Crystal	System	Functional	Remark	Result
interstitial H atom near the interface of a Si$_3$N$_4$ layer on Si(111)	0.6 Å deep in the amorphous Si$_3$N$_4$ measured from interface #1, number of bonds: 1 to N for charge +1 e, 1 to Si for charge -1 e	r2SCAN	one site in one model; one charge is only metastable; the glass itself may hold the carrier; its rebonding leaves an atom further out short of a bond; the same calculation in HSE06 missed its lab check	energy of the 0/-1 charge transition level above the valence-band maximum of silicon -0.09 eV
regular Si-Si bond with added OH near the interface of nitrided SiO2 on Si(001)	depth in Si = 1.2 Å, relative to interface 1	HISS	one site in one model; one charge is only metastable; a lower structure may be missing; its rebonding leaves an atom further out short of a bond; the defect moves or rebonds away from this site; the same calculation in HSE06 missed its lab check	energy of the +1/0 charge transition level above the valence-band maximum of silicon 1.59 eV
N_Si + H near the Si$_4$O$_5$N$_2$/Si(001) interface	depth in Si = 2.1 Å, relative to interface 1	r2SCAN	one site in one model; one charge is only metastable; the passivant doesn't stay bonded at the defect; includes a wider rearrangement of the stack; its depth differs with its charge; the same calculation in HSE06 missed its lab check	energy of the +2/0 charge transition level above the valence-band maximum of silicon -0.50 eV; energy of the 0/-2 charge transition level above the valence-band maximum of silicon 1.74 eV
B on Si's site with added H near the interface of HfO2 on Si(001)	3.1 Å into the Si from interface 1, the upper (001) face of Si against HfO2	HSE06	one site in one model; one charge is only metastable; the passivant doesn't stay bonded at the defect; its depth differs with its charge; this method missed its lab check	energy of the 0/-1 charge transition level above the valence-band maximum of silicon 1.64 eV; energy of the 0/-2 charge transition level above the valence-band maximum of silicon 1.57 eV
Si dangling bond (Si_3≡Si•) with added O near the HfSiO$_4$/Si(001) interface	0.6 Å from the bottom HfSiO$_4$/Si(001) interface (interface 2), on the Si side	HISS	one site in one model; a lower structure may be missing; the passivant also bonds to other atoms; the defect moves or rebonds away from this site; includes a wider rearrangement of the stack; its rebonding leaves an atom further out short of a bond; the same calculation in HSE06 missed its lab check	energy of the +1/-1 charge transition level above the valence-band maximum of silicon 0.16 eV
oxygen vacancy (V_O) in the vicinity of the Si$_2$N$_2$O/Si(001) interface	at a depth of 1.9 Å in amorphous Si$_2$N$_2$O from interface 1, 2-fold coordinated by Si	TASK	one site in one model; one charge is only metastable; the same calculation in HSE06 missed its lab check	energy of the +2/0 charge transition level above the valence-band maximum of silicon -1.16 eV; energy of the +1/0 charge transition level above the valence-band maximum of silicon -2.46 eV
O vacancy near the interface of Hf$_{0.5}$Zr$_{0.5}$O$_2$/SiO$_2$ on the Si(001) substrate	0.1 Å into the amorphous SiO2 from interface 2, the first interface of SiO2 with Hf0.5Zr0.5O2	TASK	one site in one model; the same calculation in HSE06 missed its lab check	energy of the +2/+1 charge transition level above the valence-band maximum of silicon 0.87 eV
interstitial H atom near the interface of an Al$_2$O$_3$ layer on Si(001)	Al$_2$O$_3$ on the lower Si(001) face, interface 2, 7.9 Å into the Si, bonded to 2 Si for q = +1, to 1 Si for q = -1	HSE06	one site in one model; a metastable level; its depth differs with its charge; this method missed its lab check	energy of the +1/0 charge transition level above the valence-band maximum of silicon 0.87 eV; trap level depth E$_c$ − E$_t$ for the +1/0 transition, relative to E$_c$ of silicon 0.26 eV; E$_t$ − E$_v$ (+1/0), a-Al$_2$O$_3$ 4.27 eV; depth of the (+1/0) defect level below the conduction band edge of amorphous Al$_2$O$_3$ 1.17 eV